Simulation summary

At the HSE06 level, Ga on Zr's site next to Ga on Zr's site in monoclinic ZrO2 in P21/c (remark: some electrons of Ga_Zr(-3) may be the host's own) shows a pair binding energy (EF at the CBM, isolated defects minus complex) of -0.12 eV. According to HSE06, a defect pair of the hydrogen interstitial and magnesium at the aluminum position in rhombohedral LaAlO3 (remark: a level of Mg_Al–H_i may be missing) has a pair binding energy (EF at the VBM, isolated defects minus complex) of 0.05 eV, a pair binding energy (EF at midgap, isolated defects minus complex) of 0.40 eV and a pair binding energy (EF at the CBM, isolated defects minus complex) of 0.09 eV.